DFT results

the reaction CCO* → C2* + O* on Ru(10-15) by r2SCAN+rVV10//rev-vdW-DF2 (remark: not checked against measurements) → ΔrE for separately adsorbed species -1.05 eV
bare Mo(110), reaction Et* + H* → C2H6 (ligand's removal by adsorbed hydrogen; following C2H6 → Et* + H*), 1.12 nm² cell by RPBE//r2SCAN+rVV10 (remark: not checked against measurements) → reaction energy ΔEr to the isolated products 0.05 eV, energy of reaction to the adsorbed products (desorption not included) 0.32 eV, desorption energy of the gaseous product -0.27 eV